Computed values

Compound, Space group, Functional, Result
K2CeTe3O12, R-3m, r2SCAN, electron density-of-states effective mass 1.7 mₑ; conduction-band effective DOS at 300 K 5.5e+19 cm^-3; CB1–CB2 separation 0.15 eV; effective mass (holes) 2.3 mₑ; hole DOS effective mass 6.3 mₑ; valence-band effective DOS at 300 K 4e+20 cm^-3
C12H26S2, P-1, r²SCAN+rVV10, electron density-of-states effective mass 3.6 mₑ; conduction-band effective DOS at 300 K 1.7e+20 cm^-3; CB1–CB2 separation 0.18 eV; effective mass (holes) 5.6 mₑ; hole DOS effective mass 4.1 mₑ; valence-band effective DOS at 300 K 2.1e+20 cm^-3
NbP4S10Cl5, "P-1, triclinic", r²SCAN+rVV10, electron density-of-states effective mass 14 mₑ; conduction-band effective DOS at 300 K 1.3e+21 cm^-3; CB1–CB2 separation 0.14 eV; effective mass (holes) 4.7 mₑ; hole DOS effective mass 7.4 mₑ; valence-band effective DOS at 300 K 5e+20 cm^-3
Cs2RbHoCl6, "P21/c, monoclinic", r²SCAN+rVV10, electron density-of-states effective mass 2.8 mₑ; conduction-band effective DOS at 300 K 1.1e+20 cm^-3; CB1–CB2 separation 0.00 eV; effective mass (holes) 19 mₑ; hole DOS effective mass 15 mₑ; valence-band effective DOS at 300 K 1.5e+21 cm^-3
YbSiN2, P21/c, r2SCAN, electron density-of-states effective mass 0.46 mₑ; conduction-band effective DOS at 300 K 7.8e+18 cm^-3; CB1–CB2 separation 0.42 eV; energy offset between the first and second valence bands 0.00 eV
MgTe (magnesium telluride), "P63/mmc, hexagonal", r²SCAN+rVV10, electron density-of-states effective mass 0.54 mₑ; conduction-band effective DOS at 300 K 1e+19 cm^-3; CB1–CB2 separation 0.58 eV; effective mass (holes) 0.76 mₑ; hole DOS effective mass 1.2 mₑ; valence-band effective DOS at 300 K 3.5e+19 cm^-3
dolomite-type MgCd(CO3)2, -, r2SCAN, electron density-of-states effective mass 1.4 mₑ; conduction-band effective DOS at 300 K 4e+19 cm^-3; CB1–CB2 separation 1.20 eV; effective mass (holes) 3.7 mₑ; hole DOS effective mass 15 mₑ; valence-band effective DOS at 300 K 1.4e+21 cm^-3
Pu2H2Br3Cl, "P3m1, trigonal", r²SCAN+rVV10, electron density-of-states effective mass 9.9 mₑ; conduction-band effective DOS at 300 K 7.8e+20 cm^-3; energy separation to the next conduction band of the same spin 0.02 eV; hole DOS effective mass 23 mₑ; valence-band effective DOS at 300 K 2.8e+21 cm^-3; separation of the two highest valence bands in the VBM spin channel 0.03 eV
Rb2Sb4S7, "P21/c, monoclinic", r²SCAN+rVV10, electron density-of-states effective mass 0.45 mₑ; conduction-band effective DOS at 300 K 7.6e+18 cm^-3; CB1–CB2 separation 0.62 eV; effective mass (holes) 1.3 mₑ; hole DOS effective mass 2.1 mₑ; valence-band effective DOS at 300 K 7.6e+19 cm^-3
C6I2F4, P21/c, r²SCAN+rVV10, electron density-of-states effective mass 1.2 mₑ; conduction-band effective DOS at 300 K 3.1e+19 cm^-3; CB1–CB2 separation 0.05 eV; effective mass (holes) 2.6 mₑ; hole DOS effective mass 2.7 mₑ; valence-band effective DOS at 300 K 1.1e+20 cm^-3
Sr2P2Se6, "R-3, rhombohedral", r²SCAN+rVV10, electron density-of-states effective mass 1.4 mₑ; conduction-band effective DOS at 300 K 4.1e+19 cm^-3; CB1–CB2 separation 0.16 eV; effective mass (holes) 1.0 mₑ; hole DOS effective mass 2.2 mₑ; valence-band effective DOS at 300 K 8.5e+19 cm^-3
Cs2Li2CeSe4, "C2/m, monoclinic", r²SCAN+rVV10, electron density-of-states effective mass 29 mₑ; conduction-band effective DOS at 300 K 3.9e+21 cm^-3; CB1–CB2 separation 0.00 eV; effective mass (holes) 1.3 mₑ; hole DOS effective mass 1.3 mₑ; valence-band effective DOS at 300 K 3.9e+19 cm^-3